DFT results

Within r2SCAN meta-GGA, an O atom (bonded to 3 Ga; 2.65 Å from the defect) at an O vacancy (charge +2; the missing O was bonded to 2 Ga and 1 Zn; nearest metals Zn at 1.6 Å, Ga at 2.3 Å, Ga at 2.3 Å, Ga at 2.6 Å and Ga at 3.2 Å) in amorphous InGaZnO4 (remark: not checked against measurements; a learned potential made the glass; without the cell's charged background, about 0.2 eV higher per unit of positive charge; with the core hole its sign may differ) is found to have an O 1s binding energy shift in the initial-state approximation, relative to the O mean in the pristine film of 0.59 eV and an O 1s binding energy shift in the initial-state approximation, relative to the same atom without the defect of 0.09 eV.